{"compound": "amorphous-phase In2O3", "system": "In atom (bonded to 6 O at 2.06 to 2.29 Å), defect-free quenched configuration #6", "method": "HSE06 on r²SCAN geometries", "remark": "such values missed their lab check, which had only other elements; a learned potential made the glass", "¹¹⁵In NQCC (C_Q) [MHz]": 164}
{"compound": "a-In-Zn-O (cation ratio In:Zn = 2:1)", "system": "In atom (neighbours O at 2.01, 2.10, 2.11 and 2.13 Å; nearest metal In at 3.19 Å; 2.47 Å from the defect) at an O vacancy (charge +2; the missing O was bonded to 4 In; nearest metals In at 2.3 Å, In at 2.4 Å, In at 2.5 Å, In at 2.8 Å and Zn at 3.4 Å)", "method": "LAK on r²SCAN geometries", "remark": "such values missed their lab check, which had only other elements; a learned potential made the glass", "¹¹⁵In NQCC (C_Q) [MHz]": -222, "electric-field-gradient (EFG) asymmetry η": 0.88}
{"compound": "a-In-Ga-O (cation ratio In:Ga = 1:1)", "system": "In atom (bonded to 6 O and 1 H; to 5 O without the defect; 2.15 Å from the defect) at interstitial H (charge -1; as H on metal; nearest metals In at 1.8 Å, In at 2.1 Å, Ga at 2.7 Å, In at 3.2 Å and Ga at 3.4 Å)", "method": "r²SCAN", "remark": "such values missed their lab check, which had only other elements; a learned potential made the glass; usually not the lowest form at this charge; includes a lasting rearrangement of the glass", "¹¹⁵In NQCC (C_Q) [MHz]": 179, "electric-field-gradient (EFG) asymmetry η": 0.69}
{"compound": "amorphous In-Ga-Zn oxide (In:Ga:Zn = 2:3:1)", "system": "In atom (with a share of the trapped electrons; neighbours O at 2.15, 2.23, 2.23 and 2.38 Å; nearest metal Ga at 2.70 Å; 1.59 Å from the defect) at an O vacancy with one H 2.5 Å away (charge -1; as H on metal; the missing O was bonded to 2 In, 1 Ga and 1 Zn; the metals nearest to the vacant site are In at 1.6 Å, Ga at 1.7 Å, Zn at 2.3 Å, In at 2.6 Å and In at 3.5 Å)", "method": "LAK on r²SCAN geometries", "remark": "such values missed their lab check, which had only other elements; a learned potential made the glass; metals trap two of the electrons, and in HSE06 such forms are almost never as stable as charge +1", "¹¹⁵In NQCC (C_Q) [MHz]": -250, "electric-field-gradient (EFG) asymmetry η": 0.63}